r2SCAN predicts that stannite-type Cu2CdSnSe4 (+1.5% uniaxial strain along [001]) has an energy relative to the unstrained cell of 0.617 meV/atom and a uniaxial stress, positive in tension of 0.557 GPa.

PET-OMAD-S (machine-learned potential) predicts that Al4PAs3 (space group R3m) (+2% biaxial strain in the (0001) plane) has an energy relative to the unstrained cell of 8.346 meV/atom and a mean in-plane stress, positive in tension of 2.933 GPa.

PBEsol gives RbMgAgTe2 (space group I-4m2, No. 119) (+1% uniaxial strain along [001], other dimensions held) an energy relative to the unstrained cell of 0.335 meV/atom and a uniaxial stress, positive in tension of 0.344 GPa.

vdW-DF2 gives InSe (space group C2/m, No. 12) (-4.5% uniaxial strain along [001]) an energy relative to the unstrained cell of 1.828 meV/atom and a uniaxial stress, positive in tension of -0.379 GPa.

PET-OMat-S (machine-learned potential) predicts that FeGa2Si (space group P63/mmc, No. 194) (-2.4% biaxial strain in the (0001) plane) has an energy relative to the unstrained cell of 17.11 meV/atom and a mean in-plane stress, positive in tension of -8.692 GPa.

LDA predicts that ordered ZnSe0.75Te0.25 (space group Pmm2, No. 25) (+1.8% shear strain between [100] and [001]) has an energy relative to the unstrained cell of 0.362 meV/atom and a shear stress of 0.292 GPa.

TM predicts that InAl2PAs2 (space group I-4m2, No. 119) (-3% uniaxial strain along [110], other dimensions held) has an energy relative to the unstrained cell of 7.291 meV/atom and a uniaxial stress, positive in tension of -3.317 GPa.

vdW-DF-C09 gives 3R-AgGaO2 (-2% biaxial strain in the (0001) plane) an energy relative to the unstrained cell of 9.487 meV/atom and a mean in-plane stress, positive in tension of -6.547 GPa.

PBEsol predicts that ordered CsPbICl1.5Br0.5 (space group Amm2, No. 38) (+3.6% shear strain between [100] and [001]) has an energy relative to the unstrained cell of 0.709 meV/atom and a shear stress of 0.168 GPa.

PET-OMat-S (machine-learned potential) predicts that PuCl3 (space group P63/m) (+3% biaxial strain in the (0001) plane) has an energy relative to the unstrained cell of 4.708 meV/atom and a mean in-plane stress, positive in tension of 0.785 GPa.

PET-OMAD-S (machine-learned potential) predicts that K2NaInI4 (space group P2/m, No. 10) (+1.5% uniaxial strain along [010], other dimensions held) has an energy relative to the unstrained cell of 0.645 meV/atom and a uniaxial stress, positive in tension of 0.334 GPa.

WC gives CsNa2BiBr6 (space group R3, No. 146) (+2.4% biaxial strain in the (0001) plane) an energy relative to the unstrained cell of 2.521 meV/atom and a mean in-plane stress, positive in tension of 0.455 GPa.

PBEsol predicts that Cs2SeCl4Br2 (space group I4/mmm, No. 139) (+1.5% biaxial strain in the (001) plane) has an energy relative to the unstrained cell of 0.794 meV/atom and a mean in-plane stress, positive in tension of 0.266 GPa.

PET-MAD-S 1.6 (machine-learned potential) gives Be2Hg2ZnS5 (space group I-4m2) (-2.4% uniaxial strain along [110]) an energy relative to the unstrained cell of 1.968 meV/atom and a uniaxial stress, positive in tension of -1.334 GPa.

SCAN+rVV10 gives TiSiC2 (space group P-4m2) (+1.6% uniaxial strain along [100]) an energy relative to the unstrained cell of 2.660 meV/atom and a uniaxial stress, positive in tension of 4.777 GPa.

r2SCAN+rVV10 predicts that wolframite-type MgWO4 (space group P2/c) (+1.6% biaxial strain in the (001) plane) has an energy relative to the unstrained cell of 4.522 meV/atom and a mean in-plane stress, positive in tension of 4.059 GPa.

SG4 predicts that RbTaF6 (space group Fm-3m, No. 225) (+2% uniaxial strain along [001]) has an energy relative to the unstrained cell of 0.315 meV/atom and a uniaxial stress, positive in tension of 0.483 GPa.

MS0 predicts that ordered In0.25Ga0.75P0.75As0.25 (space group R3m, No. 160) (-1% biaxial strain in the (0001) plane) (remark: doubtful: the differences between the cells may be largely numerical noise or rounding) has an energy relative to the unstrained cell of 1.026 meV/atom.

rVV10 predicts that SnCl2 (space group C2/m, No. 12) (+1.2% biaxial strain in the (100) plane) has an energy relative to the unstrained cell of 0.592 meV/atom and a mean in-plane stress, positive in tension of 0.296 GPa.

PBEsol predicts that NaSbSe2 (space group R-3m, No. 166) (+1.5% biaxial strain in the (11-20) plane) has an energy relative to the unstrained cell of 2.670 meV/atom and a mean in-plane stress, positive in tension of 1.099 GPa.

PET-OMAD-S (machine-learned potential) predicts that TiO2 (space group Pna21) (+2% uniaxial strain along [010]) has an energy relative to the unstrained cell of 1.066 meV/atom and a uniaxial stress, positive in tension of 0.718 GPa.

Stillinger-Weber (force field) predicts that Zn2Cd4SeTe5 (space group P3m1) (+1.5% biaxial strain in the (0001) plane) has an energy relative to the unstrained cell of 4.028 meV/atom and a mean in-plane stress, positive in tension of 1.373 GPa.

r2SCAN+D3(BJ)-ATM gives ordered Na0.5K0.5In0.5Ga0.5F3 (space group F-43m, No. 216) (+3% shear strain between [001] and [110]) an energy relative to the unstrained cell of 0.578 meV/atom and a shear stress of 0.451 GPa.

PET-OMat-S (machine-learned potential) predicts that PbCdSn2Sb4 (space group I-4, No. 82) (-0.8% biaxial strain in the (001) plane) has an energy relative to the unstrained cell of 0.540 meV/atom and a mean in-plane stress, positive in tension of -0.267 GPa.